With r2SCAN+U+rVV10, we obtain for monoclinic KCoScCl6 (space group C2) an electron effective mass along [010] of 14 m_e and an electron mass parallel to the a-axis of 24 m_e. Calculations on trigonal K3PaNb2O9 (space group P-3m1) with DFT (r2SCAN) yield a me* in the ab plane of 0.89 m_e and an electron effective mass along c of 1.4 m_e. With DFT (r2SCAN), we obtain for rhombohedral K3Cu(CN)4 (space group R3c) a me* in the ab plane of 3.8 m_e and an electron effective mass along c of 5.1 m_e. With DFT (r2SCAN), we obtain for Tl2SrCr2O8 (space group R-3m) a me* in the ab plane of 5.2 m_e and an electron effective mass along c of 5.1 m_e. Calculations on monoclinic Bi2NiMnO6 (space group C2/c) with r2SCAN+U yield a me* at 9° from c of 0.63 m_e, a conduction-band effective mass 9° off the bc-plane normal of 0.64 m_e and an electron effective mass along [010] of 0.68 m_e. With r2SCAN+rVV10, we obtain for monoclinic CdC5ONH5Cl2 (space group C2/c) a conduction-band effective mass 4° off the bc-plane normal of 2.0 m_e, a me* at 4° from c of 6.2 m_e and an electron effective mass along [010] of 37 m_e. Calculations on trigonal HgInSBr (space group P3m1) with r2SCAN+rVV10 yield a me* in the ab plane of 0.22 m_e and an electron effective mass along c of 0.19 m_e. With DFT (r2SCAN), we obtain for triclinic Li7CmO6 (space group P1) a me* at 4° from c of 2.9 m_e, an electron effective mass at 25° from the normal to the ac plane of 8.2 m_e and a me* at 17° from [11−1] of 25 m_e. With r2SCAN+rVV10, we obtain for C17H15CdNO6 (space group C2/c) an electron effective mass along c of 10 m_e. With DFT (r2SCAN), we obtain for orthorhombic PbPa2MoO8 (space group Cmmm) an electron effective mass along c of 1.8 m_e, an electron mass parallel to the a-axis of 9.4 m_e and an electron effective mass along [010] of 26 m_e. Calculations on orthorhombic FeAsP (space group Pmn21) with DFT (r2SCAN) yield an electron effective mass along [010] of 0.96 m_e, an electron mass parallel to the a-axis of 1.1 m_e and an electron effective mass along c of 2.9 m_e. Calculations on Ta2Rh2InSb (space group I-42d) with DFT (r2SCAN) yield a me* in the ab plane of 0.32 m_e and an electron effective mass along c of 0.71 m_e.